DFT results

| crystal | case | theory | remark | result |
|---|---|---|---|---|
| MoOCl<sub>4</sub> adsorbed on OH-terminated 4H-SiC(0001), with one OH on each top Si atom | adsorbed without dissociation, 1.02/nm² | r2SCAN+rVV10 | the gap nearly closes, so it's sensitive to the cell and method; an idealized termination | closest nonbonded contact between adsorbate Cl and surface H 2.60 Å; maximum adsorption-induced Mo–Cl bond length change 0.010 Å; maximum adsorption-induced Mo–O bond length change -0.002 Å |
| SiHCl3 adsorbed on Si(111), with one H on each top Si atom | coverage 0.87 per nm², intact | r2SCAN+rVV10 | - | closest nonbonded contact between adsorbate Cl and surface H 3.13 Å; maximum adsorption-induced Si–Cl bond length change 0.001 Å; maximum adsorption-induced Si–H bond length change 0.000 Å |